Task: estimate the r²SCAN result for AuAsTe$_{4}$ (C2/m) (at 3 GPa).
Answer: distance from tellurium to the furthest atom in its first coordination sphere 3.228 Å and (V − V$_{0}$)/V$_{0}$ -4.104 %

Q: What does r²SCAN give for Sr$_{5}$Se$_{4}$Te (Immm)?
A: The distance from tellurium to the furthest atom in its first coordination sphere is 3.291 Å.

Q: What does r²SCAN give for KTe (Pbam)?
A: The distance from tellurium to the furthest atom in its first coordination sphere is 2.851 Å.

Task: estimate the r²SCAN result for ZnAl2SeTe3 (P1) (-2.25% uniaxial strain along [001]).
Answer: distance from tellurium to the furthest atom in its first coordination sphere 2.655 Å and mean transverse normal strain 0.597 %

Q: What does r²SCAN give for BeMg3SeTeS2 (Cm) (-0.8% uniaxial strain along [010])?
A: The distance from tellurium to the furthest atom in its first coordination sphere is 2.791 Å and the mean transverse normal strain is 0.249 %.

Q: What does r²SCAN give for Rb2Li2TeSe (Imma)?
A: The distance from tellurium to the furthest atom in its first coordination sphere is 2.894 Å.

Q: What does rVV10 give for Sn$_{2}$TiSe$_{4}$Te$_{2}$ (C2/m) (at 3 GPa)?
A: The distance from tellurium to the furthest atom in its first coordination sphere is 2.862 Å and the (V − V$_{0}$)/V$_{0}$ is -8.945 %.

Task: estimate the r2SCAN+D3(BJ) result for CrIrTe (Cmcm).
Answer: distance from tellurium to the furthest atom in its first coordination sphere 2.759 Å

Q: What does r²SCAN give for Ca$_{5}$TeSe$_{4}$ (Immm) (at 1.5 GPa)?
A: The distance from tellurium to the furthest atom in its first coordination sphere is 3.097 Å and the (V − V$_{0}$)/V$_{0}$ is -2.852 %.

Q: What does r²SCAN give for Pt$_{2}$Ge$_{2}$TeS (P2$_{1}$) (at 5 GPa)?
A: The distance from tellurium to the furthest atom in its first coordination sphere is 2.607 Å and the (V − V$_{0}$)/V$_{0}$ is -3.462 %.

Q: What does GGA-PBEsol give for MnTe (Cmc2$_{1}$) (+2.4% biaxial strain in the (100) plane)?
A: The distance from tellurium to the furthest atom in its first coordination sphere is 2.688 Å and the perpendicular strain ε$_{⊥}$ along the (100) normal is -2.693 %.

Q: What does r²SCAN give for Cu$_{2}$SnTe$_{3}$ (Imm2) (-0.8% biaxial strain in the (001) plane)?
A: The distance from tellurium to the furthest atom in its first coordination sphere is 2.860 Å and the perpendicular strain ε$_{⊥}$ along the (001) normal is 0.947 %.

Q: What does r²SCAN give for Cd$_{2}$Hg$_{2}$SeS$_{2}$Te (Pm) (-2% uniaxial strain along [010])?
A: The distance from tellurium to the furthest atom in its first coordination sphere is 2.837 Å and the mean transverse normal strain is 0.743 %.

Task: estimate the r2SCAN+D3(BJ) result for Hf$_{4}$S$_{5}$Te$_{3}$ (Pm) (+0.8% uniaxial strain along [100]).
Answer: distance from tellurium to the furthest atom in its first coordination sphere 2.899 Å and mean transverse normal strain -0.141 %

Q: What does r²SCAN give for Cu2HgSnSTe3 (Cm) (at 4.5 GPa)?
A: The distance from tellurium to the furthest atom in its first coordination sphere is 2.770 Å and the (V − V$_{0}$)/V$_{0}$ is -6.930 %.

Q: What does r²SCAN give for BaSr$_{2}$CaTe$_{4}$ (P2/m) (+0.5% biaxial strain in the (100) plane)?
A: The distance from tellurium to the furthest atom in its first coordination sphere is 3.431 Å and the perpendicular strain ε$_{⊥}$ along the (100) normal is -0.441 %.